Ge–O bond cleavage in GeH$_2$(SiH$_3$)-OH (a cluster model of SiGe) by F⁻ in aqueous solution, explicit solvation by 3 further H2O, 1 mol dm⁻³ etchant, by an associative mechanism by ωB97M-V/SMD//B3LYP-D4 (remark: this method missed its lab check; the change with temperature is unreliable; rough, as its top isn't a saddle) → Gibbs free energy barrier at 80 °C (largest rise from the reactants or any preceding minimum) 93.9 kJ mol⁻¹, log10 of the Eyring rate constant per bond (s⁻¹) at 80 °C and 1 M etchant -1.0